Simulation summary

Ba-substituted perovskite SrTiO$_{3}$ (1 Ba on Sr sites per 4 formula units), (001) film clamped to the lattice of SrVO3, space group Cmm2, pseudocubic axes a ≤ b, single domain at 0 K and fixed strain by r²SCAN+rVV10 with PBEsol's Born charges and ε∞ (remark: this method missed its lab check; for one orientation of the dopants; the cell is polar, so this may be a frozen ferroelectric's response; r2SCAN+rVV10 missed a lab check of how strain shifts anatase's soft mode; omits the quantum motion that keeps real SrTiO3 non-polar) => out-of-plane ΔP at 1 MV/cm (softer polarity) 3.32 μC cm⁻², out-of-plane energy storage density at 1 MV/cm (softer polarity) 1.65 J/cm³
clean Ru(0001), MoCl5 adsorbed on a full inhibitor layer of butylphosphonic acid (bound by BuPO3H2 → PC4H10O3* + ½ H2; 5.7 per nm²), less one molecule per cell,, cell footprint 1.57 nm², gas pressure set to 10 Pa by transition-state theory on r²SCAN+rVV10 (remark: not checked against measurements; each molecule is taken to wait as the bound ion; the adsorbed precursor is ionized, so this holds only at about one per cell; the reference layer relaxed to a lower form; with estimated vibrations) => log10 θ$_{eq}$ of the intact molecule at 400 °C, neglecting reactions 0.0
Pca2_1 ZrO$_{2}$ (011) slab in vacuum (8 cation layers), polar along c, added OH⁻/H⁺ ion pairs at 2 per 38 Å² cell, anion on the positive face and cation on the negative by HSE06 on r²SCAN+rVV10 geometries (remark: not checked against measurements; sensitive to the arrangement of H; the k-mesh can miss a band edge) => ionization potential of the positively poled surface 6.41 eV, ionization energy of the negative polar surface 5.79 eV, EA (positive polar face) 1.75 eV, χ (P⁻ surface) 1.12 eV, calculated E$_{gap}$ (counting any surface states) 4.7 eV
B-Nb2O5 [C2/c], Mo on Nb's site by r²SCAN with HSE06 band edges (remark: less sure for a partly filled d or f shell; the host's gap is unsure) => ε(+/0) − E$_{v}$ 3.14 eV, donor ionization energy (+/0) 0.92 eV
SiBrI adsorbed on Si-terminated hexagonal MoSi2(10-11) by RPBE//rev-vdW-DF2 (remark: the same calculation in rev-vdW-DF2 missed its lab check; the surface itself rearranges; some starts fell apart, so it may be short-lived) => reaction energy of formation from gaseous HBr, SiH$_{4}$, HI and H$_{2}$ -1.70 eV
Mo(110)-(2×1)-O (θ = 1/2, 3-fold hollow sites), Cl atom (bonded to Hf, and to 2 Mo of the surface) of intact adsorbed HfCl4, adsorption density 0.89 nm⁻² by r²SCAN ΔSCF on r²SCAN+rVV10 geometries (remark: its lab check passed, but had no case like this; at best metastable, as a reacted form is lower) => Cl 2p3/2 BE (vs. E$_{F}$, one-point calibration to experiment) 198.94 eV
an isolated pair of neutral Ti and La atoms, lowest electronic state found, relative to the separate atoms by scalar-relativistic r²SCAN (remark: not checked against measurements) => interatomic potential energy U(r) at r = 0.7 Å 619.4 eV, interatomic potential energy U(r) at r = 0.8 Å 387.5 eV, interatomic potential energy U(r) at r = 0.9 Å 250.2 eV
amorphous SiO2 with 4.1 OH per nm², band of the O-H stretch of hydrogen-bonded OH bonded to Si (the highest in wavenumber of 3 such; one mode per cell) at the reacting site before the step O-H* + HfCl4 → O-HfCl3* + HCl, 1.5 nm² cell by rev-vdW-DF2 (remark: not checked against measurements; one small patch, and a learned potential made the glass) => infrared intensity I$_{⊥}$ (per cell, field perpendicular to the surface plane) 7.3 km/mol
titanium-doped Hf$_{0.5}$Zr$_{0.5}$O$_{2}$ in the polar Pca2_1 phase, Ti on 3.12% of cation sites, zero stress, single Zr$_{16}$Hf$_{15}$TiO$_{64}$ SQS, homogeneous polarization switching via the tetragonal phase by DFT-r2SCAN (remark: not checked against measurements) => polarisation switching barrier 54.1 meV per formula unit, end-point energy difference of the switching path (final minus initial) at fixed dopant arrangement -0.1 meV per formula unit, half of the polarisation reversal 2P_s along the c-axis 51.3 μC cm⁻²
wurtzite GaN [P63mc], Ni on Ga's site, neutral, 3 unpaired electrons, 1e20 defects/cm³ by PBEsol (partly with r²SCAN force constants) + T-matrix and Boltzmann transport (remark: the same calculation in r2SCAN missed its lab check; leaves out scattering by the defect's spin or reorientation) => average mass-only phonon-defect scattering rate at 1 THz 0.0012 ns⁻¹, average mass-only phonon-defect scattering rate at 1.5 THz 0.0063 ns⁻¹, average mass-only phonon-defect scattering rate at 2 THz 0.021 ns⁻¹, average mass-only phonon-defect scattering rate at 3 THz 0.13 ns⁻¹, average mass-only phonon-defect scattering rate at 4 THz 0.70 ns⁻¹, average mass-only phonon-defect scattering rate at 6 THz 3.9 ns⁻¹
NiCl2 adsorbed on Ni-terminated δ-Ni2Si(100) (axes b < a < c) by rev-vdW-DF2 => change in zero-point vibrational energy (ZPVE) upon adsorption 0.02 eV, net Bader charge of the adsorbate -0.78 e, ΔWF on adsorption, 1.05 nm² per adsorbate 0.38 eV, ω$_{max}$ of the adsorbate (harmonic) 271 cm-1
diamond cubic Si [Fd$\bar{3}$m], $\mathrm{Pt_{Si}}$ defect, charge -1, spin 1/2, about C1 symmetry, nucleus: Si with 1 Pt at 2.31 Å and 3 Si at 2.31 to 2.41 Å, 2.31 Å from the atom with the most spin by DD-PBE0 on HSE06 geometries (remark: not the lowest state that a search found; the ground state is unsure) => site spin magnetisation (Voronoi-cell integration) 0.009 electrons